DFT results

compound	case	functional	remark	result
bare Mo(110)	ordered monolayer of the carboxylic acid C12H24O2 (R-COOH → RCOO* + ½ H2, R = undecyl), 4.09 molecules per nm², 2 per cell	optB88-vdW on rev-vdW-DF2 geometries	not checked against measurements; a carboxylate has bent over, and binds through its carbon too	reaction energy per molecule (from the uncoated surface and the gas, negative if favourable) -3.55 eV
adsorbate-free Co(0001) surface	ordered monolayer of the amine C4H11N (R-NH2 → RNH2*, R = butyl), coverage 3.81 molecules nm⁻², 1 per surface cell	optB88-vdW on rev-vdW-DF2 geometries	not checked against measurements	reaction energy per molecule (from the uncoated surface and the gas, negative if favourable) -1.20 eV
bare TiN(100)	ordered monolayer of the phosphonic acid C12H27O3P (R-PO(OH)2 → RPO3* + H2, R = dodecyl), 3.74 molecules per nm², 1 per cell	r2SCAN+rVV10 on rev-vdW-DF2 geometries	not checked against measurements	reaction energy per molecule (from the uncoated surface and the gas, negative if favourable) -3.99 eV; work function of the uncoated surface 2.80 eV
bare monoclinic WO3(001)	ordered monolayer of the sulfonic acid C6H6O3S (R-SO3H → RSO3* + H*, R = phenyl, H* on a surface anion), 1.84 molecules per nm², 1 per cell	BEEF-vdW on rev-vdW-DF2 geometries	not checked against measurements; protons moved, so the layer isn't quite the equation's product	reaction energy per molecule (from the uncoated surface and the gas, negative if favourable) -1.04 eV
hydroxylated (0001) surface of α-quartz SiO2 (geminal silanols, 9.7 OH/nm²)	ordered monolayer of the silanetriol C4H12O3Si (O-H* + R-Si(OH)3 → O-Si(OH)2R* + H2O, R = butyl), coverage 4.87 molecules nm⁻², 1 per surface cell	rev-vdW-DF2	not checked against measurements; the silanes aren't cross-linked; includes a rearrangement of the surface	reaction energy per molecule (from the uncoated surface and the gas, negative if favourable) -0.72 eV; reaction energy per area (from the uncoated surface and the gas, negative if favourable) -3.5 eV/nm²
adsorbate-free Cu(111) surface	ordered monolayer of the carboxylic acid C7HF5O2 (R-COOH → RCOO* + ½ H2, R = pentafluorophenyl), coverage 3.04 molecules nm⁻², 1 per surface cell	rev-vdW-DF2	not checked against measurements	reaction energy per molecule (from the uncoated surface and the gas, negative if favourable) -0.94 eV; reaction energy per area (from the uncoated surface and the gas, negative if favourable) -2.9 eV/nm²; work function of the uncoated surface 5.05 eV
pristine (101) face of TiO2 in the anatase structure	ordered monolayer of the thiol C12H10S (R-SH → RS* + H*, R = biphenyl-4-yl, H* on a surface anion), coverage 5.17 molecules nm⁻², 2 per surface cell	optB88-vdW on rev-vdW-DF2 geometries	not checked against measurements	reaction energy per molecule (from the uncoated surface and the gas, negative if favourable) -1.18 eV
adsorbate-free Ni(111) surface	ordered monolayer of the thiol C4H10S (R-SH → RS* + ½ H2, R = butyl), coverage 4.81 molecules nm⁻², 1 per surface cell	r2SCAN+rVV10 on rev-vdW-DF2 geometries	not checked against measurements	reaction energy per molecule (from the uncoated surface and the gas, negative if favourable) -2.06 eV; work function of the uncoated surface 5.00 eV
bare monoclinic HfO2(001)	ordered monolayer of the thiol C12H10S (R-SH → RS* + H*, R = biphenyl-4-yl, H* on a surface anion), 2.53 molecules per nm², 2 per cell	r2SCAN+rVV10 on rev-vdW-DF2 geometries	not checked against measurements; includes a rearrangement of the surface	reaction energy per molecule (from the uncoated surface and the gas, negative if favourable) -2.52 eV
bare (0001) surface of α-Al2O3	ordered monolayer of the thiol C6HF5S (R-SH → RS* + H*, R = pentafluorophenyl, H* on a surface anion), coverage 2.04 molecules nm⁻², 2 per surface cell	optB88-vdW on rev-vdW-DF2 geometries	not checked against measurements; a surface atom has sunk, which raises the work function, and another form may be as low	reaction energy per molecule (from the uncoated surface and the gas, negative if favourable) -2.39 eV
adsorbate-free Ru(0001) surface	ordered monolayer of the carboxylic acid C3H6O2 (R-COOH → RCOO* + ½ H2, R = ethyl), coverage 4.54 molecules nm⁻², 2 per surface cell	rev-vdW-DF2	not checked against measurements	reaction energy per molecule (from the uncoated surface and the gas, negative if favourable) -1.55 eV; reaction energy per area (from the uncoated surface and the gas, negative if favourable) -7.0 eV/nm²; work function of the uncoated surface 5.33 eV
bare Cu2O(111)	ordered monolayer of the thiol C10H5F17S (R-SH → RS* + H*, R = 1H,1H,2H,2H-perfluorodecyl, H* on a surface anion), 3.23 molecules per nm², 1 per cell	rev-vdW-DF2	not checked against measurements; a non-stoichiometric surface may be more stable; includes a rearrangement of the surface	reaction energy per molecule (from the uncoated surface and the gas, negative if favourable) -2.41 eV; reaction energy per area (from the uncoated surface and the gas, negative if favourable) -7.8 eV/nm²
adsorbate-free Ta(110) surface	ordered monolayer of the phosphonic acid C6H7O3P (R-PO(OH)2 → RPO3H* + ½ H2, R = phenyl), coverage 4.35 molecules nm⁻², 2 per surface cell	r2SCAN+rVV10 on rev-vdW-DF2 geometries	not checked against measurements	reaction energy per molecule (from the uncoated surface and the gas, negative if favourable) -3.55 eV; work function of the uncoated surface 5.00 eV
adsorbate-free Ag(111) surface	ordered monolayer of the thiol C18H38S (R-SH → RS* + ½ H2, R = octadecyl), coverage 3.97 molecules nm⁻², 2 per surface cell	BEEF-vdW on rev-vdW-DF2 geometries	not checked against measurements; without the metal adatoms that real thiolates bind	reaction energy per molecule (from the uncoated surface and the gas, negative if favourable) -1.36 eV
bare W(110)	ordered monolayer of the phosphonic acid C4H11O3P (R-PO(OH)2 → RPO3* + H2, R = butyl), 3.54 molecules per nm², 1 per cell	rev-vdW-DF2	not checked against measurements	reaction energy per molecule (from the uncoated surface and the gas, negative if favourable) -3.60 eV; reaction energy per area (from the uncoated surface and the gas, negative if favourable) -12.7 eV/nm²; work function of the uncoated surface 5.11 eV
adsorbate-free Au(111) surface	ordered monolayer of the thiol C8H18S (R-SH → RS* + ½ H2, R = octyl), coverage 4.58 molecules nm⁻², 1 per surface cell	BEEF-vdW on rev-vdW-DF2 geometries	not checked against measurements; without the metal adatoms that real thiolates bind; without the herringbone reconstruction	reaction energy per molecule (from the uncoated surface and the gas, negative if favourable) -0.60 eV
clean (-111) surface of monoclinic ZrO2	ordered monolayer of the phosphonic acid C11H25O3P (R-PO(OH)2 → RPO3H* + H*, R = undecyl, H* on a surface anion), coverage 4.51 molecules nm⁻², 2 per surface cell	rev-vdW-DF2	not checked against measurements; a proton has passed between the heads, so the equation gives their average form	reaction energy per molecule (from the uncoated surface and the gas, negative if favourable) -3.31 eV; reaction energy per area (from the uncoated surface and the gas, negative if favourable) -14.9 eV/nm²
4H-SiC(0001), with one OH on each top Si atom	ordered monolayer of the aminosilane C22H49NSi (O-H* + R-SiMe2(NMe2) → O-SiMe2R* + HNMe2, R = octadecyl), coverage 2.04 molecules nm⁻², 1 per surface cell	BEEF-vdW on rev-vdW-DF2 geometries	not checked against measurements; on the hexagonally stacked one of this polytype's two terraces	reaction energy per molecule (from the uncoated surface and the gas, negative if favourable) -1.22 eV
bare AlN(10-10)	ordered monolayer of the thiol C18H38S (R-SH → RS* + H*, R = octadecyl, H* on a surface anion), 2.59 molecules per nm², 2 per cell	rev-vdW-DF2	not checked against measurements	reaction energy per molecule (from the uncoated surface and the gas, negative if favourable) -4.45 eV; reaction energy per area (from the uncoated surface and the gas, negative if favourable) -11.5 eV/nm²
adsorbate-free Pt(111) surface	ordered monolayer of the thiol C18H38S (R-SH → RS* + ½ H2, R = octadecyl), coverage 5 molecules nm⁻², 1 per surface cell	BEEF-vdW on rev-vdW-DF2 geometries	not checked against measurements	reaction energy per molecule (from the uncoated surface and the gas, negative if favourable) -1.90 eV; work function of the uncoated surface 5.92 eV